{"compound": "V_O–H pair near the monoclinic HfO2(001)/amorphous SiO2 heterointerface", "system": "d = 1.5 Å from interface 1 into m-HfO2", "method": "r2SCAN", "remark": "one site in one model; the defect moves or rebonds away from this site; the passivant doesn't stay bonded at the defect; its depth differs with its charge; not checked against measurements", "binding energy (positive if bound) relative to interstitial H 4.7 Å into the monoclinic HfO2 (Fermi level at the VBM of monoclinic HfO2) [eV]": 0.10, "binding energy (positive if bound) relative to interstitial H 4.7 Å into the monoclinic HfO2 (Fermi level at mid-gap of monoclinic HfO2) [eV]": 0.10}